Simulation summary

hybrid DFT (HSE06) predicts that the (10-10) surface of FeCo3Pd2 in P-3m1 (4.5 Å film) has a magnetization M of 1.68 Bohr magnetons per atom.
DFT-PBEsol gives AuCu₈ in No. 139 (remark: without LO-TO splitting) a highest optical phonon frequency at Γ of 239 cm^-1.
DFT-PBEsol predicts that Cd₂Ga₈SSb₈Te in No. 6 has a formation energy of -0.18 eV atom⁻¹.
DFT-PBEsol gives the (010) surface of VPd6Cu5 in Cmmm (11.7 Å film) a calculated band gap of 0.00 eV.
DFT-PBEsol predicts that Na substituting for Hf in HfZrN2 in Pmmn (1 in 8) has a ΔE_sub of 3.41 eV.
hybrid DFT (HSE06) gives the (10-10) surface of Zr3RhCo2Ga3 in P-62m (12.0 Å film) a work function of 4.02 eV.
MACE-MPA-0 (machine-learned potential) predicts that BaSrY2O5 in Cm has a formation energy of -3.22 eV atom⁻¹.
DFT-PBEsol gives neutral V_Ga (site 3 of 4) in Ga₆N₅P in No. 146 (supercell size: 24 atoms) a calculated widest gap in the density of states around EF of 0.342 eV and a calculated occupied-unoccupied gap of 0.000 eV.
r²SCAN+SOC gives In_Au in Al₃AuSc₂ in No. 166 (on 1 of 8 sublattice sites) a ΔE_sub of 1.45 eV.
hybrid DFT (HSE06) predicts that the (010) surface of MoTa in No. 12 (4.5 Å thick layer) has a calculated band gap of 0.00 eV.
hybrid DFT (HSE06) predicts that Ga_Si in Ge₅Si in No. 157 (on 1 of 6 sublattice sites) has a calculated widest gap in the density of states around EF of 0.453 eV and a calculated occupied-unoccupied gap of 0.000 eV.
PBEsol+U predicts that Au_Cu in CuF₆Pb in No. 2 (on 1 of 4 sublattice sites) has a largest single-site spin moment (m_max) of 0.789 Bohr magnetons.
SevenNet-l3i5 (machine-learned potential) predicts that the (010) surface of Mn3Ga2Al in Cmmm (11.4 Å film) has a surface energy per unit area of 1.05 J/m².
DFT-PBEsol predicts that the (010) surface of Ag₇Cu₂ in No. 2 (9.6 Å thick layer) (remark: doubtful) has a DOS within ~0.2 eV of EF of 0.348 states/eV per atom.
DFT (r2SCAN) predicts that Ge_As in AsIn₄P₃ in No. 25 (on 1 of 4 sublattice sites) has a ΔE_sub of 1.60 eV.
DFT (r2SCAN) predicts that GaMnRh₆ in No. 47 has a DOS within ~0.4 eV of EF of 0.928 states/eV per atom and a largest single-site spin moment (m_max) of 3.524 Bohr magnetons.